Nb3Se (Pm-3n) by PBEsol => bulk elastic modulus 180 GPa
ordered K0.5Na0.5TlCl4 (I-4, No. 82), uniaxially strained by -3% along [100] by DD-r²SCANH => calculated energy band gap 4.79 eV